Simulation summary

With HISS, we obtain for a Si dangling bond (backed by three Si, a centre of the Pb family) with added F near the interface of SiO2 on pseudomorphic Si0.75Ge0.25(110) with the in-plane lattice constant of Si (in the Si0.75Ge0.25, 1.0 Å away from interface 1) (remark: one site in one model; shallow levels aren't counted; a lower structure may be missing) a stable charge state across the Si0.75Ge0.25 band gap of 0.00 e. With ωB97X-D3(BJ), we obtain for gaseous BH2(SMe)⁺ (doublet, cation of: (methanethiolato)borane) a B partial atomic charge (Hirshfeld) of 0.28 e, a q_Hirshfeld of each terminal H on the central B of 0.01 e, a Hirshfeld charge on the methanethiolato ligand of 0.69 e, a B Hirshfeld spin population of 0.04, a Hirshfeld Nα − Nβ for each terminal H on the central B of 0.03 and a Hirshfeld spin population on the methanethiolato ligand of 0.90. Calculations on trimethylaluminium adsorbed on a full inhibitor layer of bis(dimethylamino)dimethylsilane (bound by SiMe2(NMe2)2 + H* → SiC4H12N* + C2H7N; 2.1 per nm²) on a-SiO2 with an OH site density of 4.1 sites/nm² (supercell area of 1.45 nm²) with transition-state theory on optB88-vdW//r2SCAN+rVV10 (remark: not checked against measurements; one patch of a glass that a learned potential made; the slab has a lower form; with estimated vibrations) yield an Arrhenius activation energy of molecular desorption at 250 °C of 1.23 eV, a log10 of the molecular desorption rate constant in s⁻¹ at 150 °C of 4.2, a log10 of the molecular desorption rate constant in s⁻¹ at 250 °C of 7.0 and a log10 of the molecular desorption rate constant in s⁻¹ at 350 °C of 8.9. Calculations on gaseous SiH3SiH (name: silylsilylene) with ωB97M-V//ωB97X-D3(BJ) yield an IP_vert of 8.79 eV and an IP_ad of 8.25 eV.